Computed values

compound	case	theory	remark	result
ZnMe2 adsorbed on α-quartz SiO2(0001) with 9.7 geminal silanols per nm²	not dissociated, surface concentration 0.70E14 cm-2	r2SCAN+rVV10	-	net Bader charge on the adsorbate 0.00 e; vacuum level shift on adsorption 0.08 eV
adsorbed TaCl₅ on the hydroxylated (1̄11) surface of monoclinic HfO₂, with 2.3 terminal and 2.3 bridging OH groups per nm²	not dissociated, surface concentration 0.76E14 cm-2	r2SCAN+rVV10	a bond of the surface opens	net Bader charge on the adsorbate -0.28 e; vacuum level shift on adsorption 0.62 eV
SbCl3 adsorbed on bare Cu(111)	coverage 1.14 per nm², intact	r2SCAN+rVV10	at best metastable, as a reacted form is lower in r2SCAN+rVV10	net Bader charge on the adsorbate -0.18 e; work function change on adsorption 0.34 eV
NHNH on Rh(111) with 11.9 preadsorbed F atoms per nm²	surface cell area 1.01 nm²	rev-vdW-DF2	-	net Bader charge on the adsorbate 0.54 e; work function change on adsorption -0.59 eV; highest harmonic wavenumber of the adsorbate 2540 cm-1
CHNH₂ on Ir(111) with 9.7 preadsorbed F atoms per nm²	surface cell area 1.03 nm²	rev-vdW-DF2	-	net Bader charge on the adsorbate 0.19 e; work function change on adsorption -0.72 eV; highest harmonic wavenumber of the adsorbate 3211 cm-1
CH₃C(C)CHC on Ru(0001)	-	rev-vdW-DF2	-	net Bader charge on the adsorbate -0.96 e; work function change on adsorption (one adsorbate per 1.02 nm²) -0.51 eV; highest harmonic wavenumber of the adsorbate 3041 cm-1
TiCp2 adsorbed on N/Ti-terminated TiN(100)	-	rev-vdW-DF2	-	net Bader charge on the adsorbate 0.03 e; work function change on adsorption (one adsorbate per 1.34 nm²) -0.10 eV; highest harmonic wavenumber of the adsorbate 3165 cm-1
CO adsorbed on bare α-Al2O3(0001)	coverage 0.73 per nm², intact	r2SCAN+rVV10	-	net Bader charge on the adsorbate -0.02 e; vacuum level shift on adsorption -0.37 eV
atomic F adsorbed on bare Si(111), with adatoms and rest atoms (2×2)	coverage 0.65 per nm²	r2SCAN+rVV10	the gap nearly closes, so it's sensitive to the cell and method; some Bader basins are ill defined	net Bader charge on the adsorbate -0.88 e
MoOCl₃ on Mo(110) with 5.3 preadsorbed Cl atoms per nm²	surface cell area 1.12 nm²	rev-vdW-DF2	the layer rearranges into a higher form than its reference, and a lower one may exist; it may split as it lands	net Bader charge on the adsorbate -1.65 e; work function change on adsorption 0.21 eV; highest harmonic wavenumber of the adsorbate 517 cm-1
CH₃N(C)CH₂CHCH₂ on Ni(111)	-	rev-vdW-DF2	-	net Bader charge on the adsorbate -0.41 e; work function change on adsorption (one adsorbate per 0.85 nm²) -1.52 eV; highest harmonic wavenumber of the adsorbate 3039 cm-1
AlMe3 adsorbed on bare AlN(101̄0)	not dissociated, surface concentration 1.08E14 cm-2	r2SCAN+rVV10	at best metastable, as a reacted form is lower in r2SCAN+rVV10	net Bader charge on the adsorbate -0.01 e; vacuum level shift on adsorption 0.18 eV
surface-bound Al(C₂H₅)I on aluminum-terminated Al₃Ti(110)	-	rev-vdW-DF2	-	net Bader charge on the adsorbate -0.50 e; work function change on adsorption (one adsorbate per 1.4 nm²) 0.12 eV; highest harmonic wavenumber of the adsorbate 2980 cm-1
CH₃C(CH)CH₂ on the Al/Ni-terminated (110) surface of NiAl	-	rev-vdW-DF2	-	net Bader charge on the adsorbate -1.38 e; work function change on adsorption (one adsorbate per 0.94 nm²) -0.64 eV; highest harmonic wavenumber of the adsorbate 3020 cm-1
adsorbed Mo(NH)(CO)₂ on β-phase Mo₂N(001) with a mixed Mo–N termination	-	rev-vdW-DF2	-	net Bader charge on the adsorbate -1.36 e; work function change on adsorption (one adsorbate per 1.08 nm²) 0.22 eV; highest harmonic wavenumber of the adsorbate 3346 cm-1
Pt(MeCp)Me3 adsorbed on bare W(110)	coverage 0.88 per nm², intact	r2SCAN+rVV10	partly dissociated, with a bond stretched by over 18%; at best metastable, as a reacted form is lower in r2SCAN+rVV10	net Bader charge on the adsorbate -1.64 e; work function change on adsorption -1.40 eV
Ta(NMe2)5 adsorbed on bare rutile SnO2(110)	not dissociated, surface concentration 0.78E14 cm-2	r2SCAN+rVV10	partly dissociated, with a bond stretched by over 18%; the gap nearly closes, so it's sensitive to the cell and method	net Bader charge on the adsorbate 0.63 e; vacuum level shift on adsorption -2.30 eV; magnitude of the adsorbate's Hirshfeld spin moment 0.53 μB
WF6 adsorbed on 4H-SiC(0001), with one H on each top Si atom	coverage 1.02 per nm², intact	r2SCAN+rVV10	-	net Bader charge on the adsorbate -0.03 e; vacuum level shift on adsorption 0.00 eV
SiIOC(CH₃)(CHC(CH₃)(O)) adsorbed on the Si termination of PtSi(011) (unit cell with b < a < c)	-	rev-vdW-DF2	-	net Bader charge on the adsorbate -1.02 e; work function change on adsorption (one adsorbate per 1.58 nm²) -0.22 eV; highest harmonic wavenumber of the adsorbate 3063 cm-1
atomic Cl adsorbed on Si-terminated CoSi2(111) precovered with 16.1 Si per nm²	surface cell area 1.12 nm²	rev-vdW-DF2	-	net Bader charge on the adsorbate -0.73 e; work function change on adsorption 0.08 eV; highest harmonic wavenumber of the adsorbate 331 cm-1
BuPO3H2 adsorbed on hydroxylated anatase TiO2(001), with 4.7 terminal OH per nm²	coverage 0.78 per nm², intact	r2SCAN+rVV10	the real surface's reconstruction is left out	net Bader charge on the adsorbate 0.08 e; vacuum level shift on adsorption -0.63 eV
Hf(NEt2)4 adsorbed on Si0.5Ge0.5(100)-(2×1), with one H on each dimer atom	coverage 0.41 per nm², intact	r2SCAN+rVV10	one random arrangement of the alloy	net Bader charge on the adsorbate -0.03 e; vacuum level shift on adsorption -0.14 eV
Al(CH₃)₃Cl* on Al-terminated θ-CuAl₂(001)	-	rev-vdW-DF2	some starts fell apart, so it may be short-lived	net Bader charge on the adsorbate -0.91 e; work function change on adsorption (one adsorbate per 1.46 nm²) 0.34 eV; highest harmonic wavenumber of the adsorbate 3066 cm-1
Ta(NMe2)5 adsorbed on amorphous InGaZnO4 with 6.9 OH per nm²	coverage 0.86 per nm², intact	r2SCAN+rVV10	one small patch, and a learned potential made the glass; the surface is metastable, as it has a lower form; at best metastable, as a reacted form is lower in r2SCAN+rVV10	net Bader charge on the adsorbate 0.12 e; vacuum level shift on adsorption -0.58 eV
C2H4 adsorbed on amorphous Si3N4 with 4.3 NH2 and 4.3 NH per nm²	coverage 0.86 per nm², intact	r2SCAN+rVV10	one small patch, and a learned potential made the glass; the surface is metastable, as it has a lower form; at best metastable, as a reacted form is lower in r2SCAN+rVV10	net Bader charge on the adsorbate -0.01 e; vacuum level shift on adsorption 0.00 eV
atomic Ni adsorbed on Ni/Si-terminated NiSi(111) precovered with 13.0 Si per nm²	surface cell area 1.16 nm²	rev-vdW-DF2	-	net Bader charge on the adsorbate -0.39 e; work function change on adsorption 0.12 eV; highest harmonic wavenumber of the adsorbate 219 cm-1
N₂(ads) on clean Co(0001)	not dissociated, surface concentration 1.19E14 cm-2	r2SCAN+rVV10	-	net Bader charge on the adsorbate -0.24 e; work function change on adsorption -0.02 eV; magnitude of the adsorbate's Hirshfeld spin moment 0.12 μB